ωB97M-V/C-PCM//B3LYP-D4 gives the aqueous cleavage of the Si-O bond of Si(OH)3-OH by HF with HCl (associative alternative to the most favorable pathway found, 1 M etchant as a preformed complex, 3 added explicit waters) (remark: this method missed its lab check) a Gibbs energy barrier at 25 °C (largest rise from the reactants or any minimum reached first) of 67.4 kJ/mol.
LDA predicts that germanium-doped Hf0.5Zr0.5O2, monoclinic P21/c polymorph, 9.38% cation-site doping (no applied stress, one SQS realization with cell contents Zr15Hf14Ge3O64) has a mean static permittivity (at fixed strain) of 18.4, a lowest principal static permittivity (at fixed strain) of 15.6, a middle principal static permittivity (at fixed strain) of 18.7 and a highest principal static permittivity (at fixed strain) of 20.8.
r²SCAN+rVV10 gives SiMe3(NMe2) adsorbed on fluorinated monoclinic ZrO2(-111), with 18.0 F per nm² (intact molecule, surface coverage 0.75 nm^-2) (remark: the surface is metastable, as it has a lower form; a bond of the surface opens) a shortest bond from adsorbate N to surface Zr of 2.60 Å, a largest change in Si-N bond length on adsorption of 0.120 Å, a largest change in C-N bond length on adsorption of 0.046 Å and a largest change in C-H bond length on adsorption of -0.016 Å.
ωB97X-D3(BJ) gives the gas-phase ligand exchange BCl3 + Si2H6 → BHCl2 + SiH3SiH2Cl a reaction entropy at 298 K and 1 bar of 26.0 J/(mol K) and a zero-point contribution to the reaction enthalpy of 4.4 kJ/mol.